α-Al2O3 (R-3c), C on O's site next to Ca on Al's site, charge +1, C1 symmetry, local vibrational mode: the 2nd highest of 2 / HSE06 at r2SCAN's lattice (remark: its lab check passed, but had no case like this) / harmonic frequency calculated in the 80-atom host supercell with one k-point: 993 cm^-1
Si(111), with one H on each top Si atom, gain peak (mostly the antisymmetric C-H stretch of CH3 bonded to C) in the infrared difference spectrum (after less before, reacting groups only, field normal to the surface, 20 cm-1 line width) of the step Si-H* + Hf(NEtMe)4 → Si-Hf(NEtMe)3* + HNEtMe, 1.2 nm² cell / r2SCAN+rVV10 (remark: the product may have lower forms) / harmonic normal-mode frequency: 3087 cm^-1
hydroxylated (-111)-oriented monoclinic HfO2 surface with 2.3 × 10¹⁴ terminal and 2.3 × 10¹⁴ bridging OH per cm², band of the antisymmetric deformation of CH3 bonded to C (2 modes per cell) at the reacting site after the step OH* + EtSH → SEt* + H2O, cell area 1.3 nm² / r2SCAN+rVV10 (remark: such values missed their lab check in r2SCAN+rVV10; the product may have lower forms) / harmonic band position averaged over modes with intensities as weights: 1473 cm^-1 / harmonic wavenumber with deuterium substituted for hydrogen: 1065 cm^-1
amorphous SiO2 with a surface OH density of 4.1 nm⁻², band of the umbrella of CH3 bonded to Si (mixed with the rock of CH3 bonded to N; 2 modes per cell) at the reacting site before the step O-H* + O-SiMe2(NMe2)* → (O)2SiMe2* + HNMe2 (earlier: SiMe2(NMe2)2 binds at O-H and loses NMe2 as HNMe2), cell area 1.5 nm² / rev-vdW-DF2 (remark: such values missed their lab check in r2SCAN+rVV10; one small patch, and a learned potential made the glass) / harmonic band position averaged over modes with intensities as weights: 1249 cm^-1
Ge (001) (2×1 phase, H-capped elsewhere), band of the symmetric Ge-H stretch of GeH3 bonded to Ge (one mode per cell) at the reacting site before the step GeH3* → GeH* + H2(g) (at the two atoms of one dimer (Ge-GeH3 and Ge-H)), cell area 2.6 nm² / PBEsol / harmonic normal-mode frequency: 2057 cm^-1
beta-Si3N4 (P63/m), B on Si's site next to C on N's site, charge +1, C1 symmetry, local vibrational mode: the 2nd highest of 3 / HSE06 at r2SCAN's lattice (remark: may lie within the host's longitudinal optical band) / mode frequency (harmonic): 1152 cm^-1
α-GaN, nitrogen self-interstitial, charge -1, Cs symmetry, local vibrational mode: the 3rd highest of 5 / RPBE at r2SCAN's lattice / mode frequency (harmonic): 842 cm^-1
H-covered 3C-SiC(001)-2×1, loss peak (mostly the Si-H stretch of SiH bonded to two C and Si) in the infrared difference spectrum (after less before, reacting groups only, field normal to the surface, 20 cm-1 line width) of the step CH3(g) + H* → CH4(g) (at a surface Si atom), cell area 1.5 nm² / r2SCAN+rVV10 (remark: the product may have lower forms) / harmonic normal-mode frequency: 2209 cm^-1
gaseous NiO(OH)⁻, triplet, anion of: hydroxooxonickel / ωB97X-D3(BJ) / harmonic normal-mode frequency no. 1 of 6 counted from the lowest: 166 cm^-1 / harmonic normal-mode frequency no. 2 of 6 counted from the lowest: 174 cm^-1 / harmonic normal-mode frequency no. 3 of 6 counted from the lowest: 564 cm^-1 / harmonic normal-mode frequency no. 4 of 6 counted from the lowest: 574 cm^-1 / harmonic normal-mode frequency no. 5 of 6 counted from the lowest: 898 cm^-1 / harmonic normal-mode frequency no. 6 of 6 counted from the lowest: 3906 cm^-1
anatase TiO2 (I41/amd), F on O's site next to interstitial H, charge +2, C1 but nearly Cs symmetry, local vibrational mode: the 2nd highest of 2, a bend or wag of H across its bond to O / HSE06 at r2SCAN's lattice (remark: the defect's name may not fit its relaxed structure) / mode frequency (harmonic): 970 cm^-1
monoclinic ZrO2 (P21/c), interstitial N, charge +3, C1 symmetry, local vibrational mode: the 2nd highest of 3, mainly a stretch of O-N / r²SCAN (remark: its lab check passed, but had no case like this) / mode frequency (harmonic): 1207 cm^-1 / harmonic frequency ω with nitrogen-15 substituted for the defect's nitrogen-14 atom: 1181 cm^-1 / harmonic vibrational frequency with ¹⁸O substituted for ¹⁶O at an O site 1.28 Å from the defect N atom: 1185 cm^-1